(0001) surface of AlN with three fluorine atoms for every four outermost aluminum atoms, surface Al atom (bonded to 3 N, and to O of the adsorbate; 1.8 Å below the adsorbate-free surface's top heavy atom) beside intact adsorbed H2O, 1.00 nm⁻² coverage / r2SCAN ΔSCF on r2SCAN+rVV10 geometries (remark: its lab check passed, but had no case like this; the slab has an unscreened polarization field; a bond of the surface opens) / final-state relaxation term in BE(Al 2p3/2) − BE(substrate Al 2p3/2): 0.33 eV